Simulation summary

r2SCAN ΔSCF on r2SCAN+rVV10 geometries gives an O atom (in C2H2F3O2; bonded to H and C) of reacted CF3COOH (turned into C2H2F3O2 (with H from the slab, on Si)) on Si0.5Ge0.5(100)-(2×1), with one H on each dimer atom (coverage 0.82 per nm²) (remark: one random arrangement of the alloy; other products may be lower) an O 1s core-electron binding energy (CEBE) from the adsorbate-free substrate's vacuum level on a scale anchored to one measured line of 538.04 eV.
HSE06 ΔSCF on r2SCAN+rVV10 geometries predicts that an O atom (bonded to H and C; donating an H bond to O) of intact adsorbed hexafluoroacetylacetone (enol) on amorphous InGaZnO₄ with a surface OH density of 6.9 nm⁻² (θ = 0.86 nm⁻²) (remark: not checked against measurements; one small patch, and a learned potential made the glass; the surface is metastable, as it has a lower form; at best metastable, as a reacted form is lower; a bond of the surface opens) has a core-level O 1s binding-energy shift (relative to O bonded to H and C in gaseous Hhfac) of -2.48 eV.
r2SCAN+rVV10 predicts that the reaction AsH3(g) → AsH2* + H* (dissociative adsorption) at the two atoms of one dimer (bare Si and bare Si) on clean 2×1-reconstructed Si(001) surface with one C atom at the nearest like surface site to which the reaction site is not bonded (2.36 nm² surface cell) (remark: not checked against measurements) has a pre-reaction adsorption energy, negative when bound of -0.98 eV and a reaction energy relative to the separated reactants of -2.54 eV.
PBE0-D3(BJ)//ωB97X-D3(BJ) gives gas-phase negative ion formation via e⁻ + GeOBr₂ → GeBr₂⁻ + O (remark: not checked against measurements) a thermodynamic energy threshold E_thr at 0 K of 1.61 eV.
BEEF-vdW + harmonic transition-state theory on rescaled rev-vdW-DF2 geometries and vibrations gives O out-diffusion at Al-terminated Al₃Ti(110) (O coverage 10.0 atoms/nm² (7 per cell), most weakly bound atom moving from its most stable subsurface site (depth ≤ 2.15 Å) to its most stable surface site, the rest staying adsorbed) (remark: not checked against measurements; the layer reconstructs the surface, and other reconstructions may be lower; metastable, as a structure with another adatom moved lies lower; rough, as the saddle is mainly a motion of other atoms) a base-10 logarithm of the rate constant in s⁻¹ at 200 °C of 6.0, a base-10 logarithm of the rate constant in s⁻¹ at 300 °C of 7.2 and a base-10 logarithm of the rate constant in s⁻¹ at 400 °C of 8.0.
HISS gives a Si dangling bond (backed by three Si) near the interface of HfO2/nitrided SiO2 on Si(001) (1.1 Å into the Si from interface 1, the upper (001) face of Si against SiO2, Fermi level at the VBM of Si, against H2 molecules) (remark: one site in one model; not checked against measurements) an E_form(q = +1) with respect to the H-passivated site of 0.23 eV, an E_form(q = 0) with respect to the H-passivated site of 0.79 eV and an E_form(q = -1) with respect to the H-passivated site of 1.84 eV.
PBE0-D3(BJ)//ωB97X-D3(BJ) predicts that gaseous PH2(OiPr) (name: isopropoxyphosphine) (remark: not checked against measurements) has a vertical IP of 9.56 eV and an adiabatic ionization energy (AIE) of 8.43 eV.
HSE06 gives magnesium at the copper position (Mg_{Cu}) in cuprous oxide (Pn-3m) (ground-state structure at each charge state q) (remark: the supercell may bias an open shell's anisotropy; not checked against measurements) a thermodynamic transition level ε(+1/0) relative to the valence band maximum at a hydrostatic volumetric strain of -1.5% of 1.552 eV, a thermodynamic transition level ε(+1/0) relative to the valence band maximum at a hydrostatic volumetric strain of +1.5% of 1.514 eV, a charge transition level ε(+1/0) relative to the VBM at -2% biaxial strain in the (001) plane, most favorable defect orientation of 1.474 eV, a charge transition level ε(+1/0) relative to the VBM at +2% biaxial strain in the (001) plane, most favorable defect orientation of 1.416 eV, a defect level E(+1/0) − E_v in the most stable orientation, uniaxially stressed along [110] to -1% strain of 1.517 eV and a defect level E(+1/0) − E_v in the most stable orientation, uniaxially stressed along [110] to +1% strain of 1.507 eV.
r2SCAN ΔSCF gives sulfur at the arsenic position (S_{As}) in ZB gallium arsenide (charge +1, atom: As with 4 Ga at 2.44 to 2.47 Å, 4.0 Å from the defect) (remark: such values missed their lab check; one k-point can split like atoms by about 0.3 eV) a change in arsenic 3d binding energy from its perfect-crystal value of 0.28 eV, an initial-state As 3d binding-energy shift with respect to the pristine crystal of 0.28 eV and a final-state contribution to the As 3d core-level shift relative to the perfect crystal of 0.00 eV.
ωB97M-V/C-PCM//B3LYP-D4 predicts that the acid hydrolysis of the Ge–F bond in [GeF₄–F]⁻ by H₃O⁺ in aqueous solution (3 extra explicit H2O, [etchant] = 1 M, associative pathway) (remark: this method missed its lab check; the change with temperature is unreliable) has a lg(k/s⁻¹) per bond from Eyring theory at 80 °C and c(etchant) = 1 mol/L of 2.6 and a lg(k/s⁻¹) per bond from Eyring theory at 160 °C and c(etchant) = 1 mol/L of 2.6.
binary-encounter-Bethe (BEB) theory on Hartree-Fock orbitals with an ωB97M-V threshold predicts that gaseous AlMe(NMe2)2 (name: bis(dimethylamido)(methyl)aluminium) (remark: not checked against measurements) has an electron-impact total ionization cross section (TICS) at 50 eV of 20.2 Å², an electron-impact total ionization cross section (TICS) at 70 eV of 21.4 Å², an electron-impact total ionization cross section (TICS) at 100 eV of 20.8 Å², an electron-impact total ionization cross section (TICS) at 200 eV of 16.4 Å², an electron-impact total ionization cross section (TICS) at 500 eV of 9.56 Å² and an electron-impact total ionization cross section (TICS) at 1000 eV of 5.78 Å².
r2SCAN+rVV10 gives the band of the skeletal bend at C bonded to As and three C (mixed with the rock of CH3 bonded to C; the 3rd highest in wavenumber of 3 such; 2 modes per cell) at the reacting site after the step AsH2C(CH3)3(g) → AsHC(CH3)3* + H* (at two bonded surface atoms (bare Al and bare As)) on clean AlAs(110) (1.4 nm² cell) (remark: the product may have lower forms) a participation of the named motion in the band of 66 %.